Computed values

B2 rhodium aluminide (Pm-3m, cubic) ((111) biaxial strain, ε = -1%) was studied in AM05+SOC, where its electronic DOS in a window of about ±0.2 eV centered on the Fermi energy equals 0.285 states/eV per atom and its average Fermi velocity equals 5.495 10⁵ m/s.

Within DFT-r2SCAN, Al3Pd2Y (P6/mmm, hexagonal) is found to have an electronic DOS in a window of about ±0.2 eV centered on the Fermi energy of 0.397 states/eV per atom.

AlHg3La (I4mm, tetragonal) ((001) biaxial strain, ε = -1%) was studied in WC, where its electronic DOS in a window of about ±0.2 eV centered on the Fermi energy equals 0.433 states/eV per atom.

Within DFT-PBEsol, AlAs2In3Sb2 (R3m, rhombohedral) is found to have an electronic DOS in a window of about ±0.2 eV centered on the Fermi energy of 0.039 states/eV per atom.

AgCl6Cu (R-3, rhombohedral) was studied in DFT-PBEsol, where its electronic DOS in a window of about ±0.2 eV centered on the Fermi energy equals 0.785 states/eV per atom, its Hill-averaged shear modulus GH equals 6.45 GPa, its Young's modulus E in the Hill approximation equals 17.62 GPa, its elastic stiffness coefficient c11 equals 29.32 GPa, its elastic stiffness coefficient c12 equals 11.15 GPa and its elastic stiffness coefficient c13 equals 21.75 GPa.

BIrMgNi2 (P4/mmm, tetragonal) was studied in vdW-DF-C09, where its electronic DOS in a window of about ±0.2 eV centered on the Fermi energy equals 0.228 states/eV per atom.

Within DFT (LDA), Pt2RhSc (P4/mmm, tetragonal) (uniaxial ε_[100] = +2%, ε⊥ = 0) is found to have an electronic DOS in a window of about ±0.2 eV centered on the Fermi energy of 0.892 states/eV per atom and an average Fermi velocity of 4.024 10⁵ m/s.

CuMo (Pmma, orthorhombic) (fixed MoPt cell) was studied in r2SCAN+SOC, where its electronic DOS in a window of about ±0.2 eV centered on the Fermi energy equals 0.743 states/eV per atom and its average Fermi velocity equals 3.894 10⁵ m/s.

Within rVV10, RuMnTe4 (P2/m) is found to have an electronic DOS in a window of about ±0.2 eV centered on the Fermi energy of 0.666 states/eV per atom, a spin polarisation in the vicinity of the Fermi level of -9.27 %, a Hill-averaged shear modulus GH of 17.95 GPa, a Young's modulus E in the Hill approximation of 47.40 GPa, a maximum local spin moment of 3.088 μ_B and a νH of 0.320.

Within DFT-r2SCAN, NbRuSi (P4/nmm, tetragonal) (fixed NbCoSi cell) is found to have an electronic DOS in a window of about ±0.2 eV centered on the Fermi energy of 0.657 states/eV per atom, a Drude plasma energy ħω_p averaged over directions of 4.718 eV, an in-plane Drude plasma frequency of 5.409 eV, a c-axis Drude plasma frequency of 2.875 eV, an orientation-averaged ρλ product of 9.884 10⁻¹⁶ Ω m² and a ρλ figure of merit for basal-plane transport of 7.921 10⁻¹⁶ Ω m².

AgTa2 (I4/mmm, tetragonal) was studied in DFT-HSE06, where its electronic DOS in a window of about ±0.2 eV centered on the Fermi energy equals 0.506 states/eV per atom and its average Fermi velocity equals 6.137 10⁵ m/s.

Within OFR2, Ti2MoNbC4 (P4mm) is found to have an electronic DOS in a window of about ±0.2 eV centered on the Fermi energy of 0.366 states/eV per atom.